| Compound | Space group | Case | observed | Functional | Remark | Result |
|---|---|---|---|---|---|---|
| Cu1 Pd2 Ta1 | P4/mmm | (110) surface, 8.0-Å-thick slab | - | r²SCAN+SOC | - | vacuum work function 4.5 eV |
| Ag1 O8 P3 | C2/m | Pt_Ag defect, 1 of 4 replaced | - | r2SCAN | - | total magnetic moment per cell 1 Bohr magnetons |
| Pt6Zn8Al | R-3 | (10-11) surface, 11.7 Å film | - | PBEsol | - | vacuum work function 4.7 eV |
| chalcopyrite CdGeAs2 | I-42d | Te_Cd defect, 1 of 8 replaced | - | r2SCAN | - | unit-cell edge length a 6.016 Å; lattice parameter c 11.31 Å; mean dopant-site bond length (CN = 4) 2.968 Å; volume change per atom 1.103 % |
| BaGaGeH | P3m1 | neutral H vacancy, 36-atom cell, from the pure elements | - | HSE06 | doubtful: it includes the strain energy of another functional's geometry | energy of formation 0.7 eV |
| ordered Sn0.125Ge0.125Si0.75 | Pmm2 | In_Ge defect, 1 of 4 replaced | - | r2SCAN | - | calculated highest occupied to lowest unoccupied eigenvalue gap 0.000 eV |
| B1 AlN | - | Zn_Al defect, 1 of 16 replaced | - | TPSS | doubtful | total magnetic moment per cell 0.326 Bohr magnetons; largest atomic spin magnetic moment 0.024 Bohr magnetons |
| Ba2 O4 Si1 | P21/m | (010) surface, 14.2-Å-thick slab | - | HLE16 | - | conduction band minimum below the vacuum level 1.9 eV |
| Cs3 K1 Na4 Se2 Te2 | I4mm | - | - | DD-r²SCANH | - | calculated E_gap 3.8 eV |
| F7 K2 Mn2 Rb1 | I4/mmm | Fe_Mn defect, 1 of 4 replaced | - | r²SCAN+rVV10 | not the ground state | total magnetic moment per cell 19 Bohr magnetons; largest atomic spin magnetic moment 4.396 Bohr magnetons |
| Hf5Ti2C7 | P-1 | Na substituting for Hf (site 3 of 3), 1 in 10 | - | MS-PBEl | doubtful: it includes the strain energy of another functional's geometry | substitution energy 7.2 eV |
| Pt7 Si2 Zn1 | I4/mmm | (100) surface, 7.9-Å-thick slab | - | LDA | - | electronic density of states near the Fermi level (within about 0.2 eV) 0.617 states/eV per atom |
| Zr3Sn | Cmcm | (001) surface, 10.3 Å film | - | r2SCAN | - | vacuum work function 4.1 eV |
| Cu1 Ga1 O4 Pd1 | Imma | Va_Ga^0 defect, 28-site supercell | - | WC | - | total magnetic moment per cell 3 Bohr magnetons; largest atomic spin magnetic moment 0.417 Bohr magnetons |
| LaCr4Al8 | C2/m | Cd substituting for Al (14-fold site), 1 in 16 | - | mBEEF | - | electronic density of states near the Fermi level (within about 0.4 eV) 0.588 states/eV per atom; spin polarization ratio near the Fermi energy -13.59 %; total magnetic moment per cell 11.1 Bohr magnetons; largest atomic spin magnetic moment 1.895 Bohr magnetons |
| CrP4 | - | (001) film, about 11 Å thick, with As for the outermost P | - | PBEsol | - | electronic density of states near the Fermi level (within about 0.2 eV) 0.300 states/eV per atom; spin polarization ratio near the Fermi energy -0.36 %; largest atomic spin magnetic moment 1.397 Bohr magnetons |
| Ag1 Pt1 Sc1 | P4/nmm | (001) surface, 8.7-Å-thick slab | - | r2SCAN | - | mean nearest-neighbour distance 2.732 Å; film thickness measured between the outermost atomic centers 6.933 Å; shortest interatomic distance 2.707 Å |
| Al3 Au1 Y4 | P4/mmm | (110) surface, 12.6-Å-thick slab | - | rev-vdW-DF2 | - | electronic density of states near the Fermi level (within about 0.2 eV) 0.658 states/eV per atom |
| Cr1 Ru5 | Amm2 | - | - | LAK | - | calculated E_gap 0.0 eV |
| Ge1 Li2 Pb1 S3 Se1 | Cm | - | - | SevenNet-0 (machine-learned potential) | - | ΔE_f -0.8 eV atom⁻¹ |
| La1 Ni1 P2 V1 | I-4m2 | (100) surface, 7.6-Å-thick slab | - | HSE06 | - | net magnetization 0.4 μ_B/atom |
| Au1 S2 Sb1 | P-1 | Va_S^0 defect (site 2 of 2), 32-atom host supercell, chemical potentials taken from the elemental phases | - | PBEsol | doubtful: it includes the strain energy of another functional's geometry | energy of formation 1.3 eV |
| MgGaAlSe3Te | P1 | neutral Ga-on-Te antisite, 35-atom cell, from the pure elements | - | HSE06 | doubtful: it includes the strain energy of another functional's geometry | energy of formation 2.7 eV |
| Se4 V1 Zr1 | P2/m | sheet, layer count 2 | - | TM | - | vacuum work function 5.6 eV |
| Al1 Cu1 Fe1 | P4/nmm | (100) surface, 5.8-Å-thick slab | - | HSE06 | doubtful: it includes the strain energy of another functional's geometry | surface formation energy 1.7 J/m2 |
| Ca2 O4 Zr1 | Pbam | (100) surface, 11.4-Å-thick slab | - | rigid-ion Morse (force field) | - | surface formation energy 1.6 J/m2 |
| C5 Ta2 W3 | P-6m2 | Va_W^0 defect (site 2 of 2), 40-site supercell | - | r2SCAN | - | mean outward NN displacement Δr around the defect 0.109 Å; largest displacement of a host atom 0.117 Å |
| Hg3 S1 Se2 | Cc | - | - | LDA | doubtful: it includes the strain energy of another functional's geometry | ΔE_f -0.2 eV atom⁻¹ |
| L10 AuCu | P4/mmm | Pt substituting for Au, 1 in 16 | - | optB88-vdW | - | electronic density of states near the Fermi level (within about 0.4 eV) 0.278 states/eV per atom |
| Nb1 Pd1 Zn2 | - | (110) film, roughly 8 angstroms thick, using the ordered phase's crystallographic axes, outermost niobium atoms replaced by titanium | - | r2SCAN | - | electronic density of states near the Fermi level (within about 0.2 eV) 0.538 states/eV per atom; spin polarization ratio near the Fermi energy 8.52 %; largest atomic spin magnetic moment 1.130 Bohr magnetons |
| γ-MnO2 | C2/m | (001) surface, 6.0 Å film | MnO2 (β, P42/mnm): electron affinity 5.29 eV (pyrolytic, n-type, high vacuum after heat treatment) | HISS | not the ground state | conduction band minimum below the vacuum level 6.9 eV |
| Ag3 In1 La2 Zn4 | P-4m2 | La_Ag^0 defect (4-fold site), 30-site supercell | - | PBEsol | - | electronic density of states near the Fermi level (within about 0.4 eV) 0.661 states/eV per atom |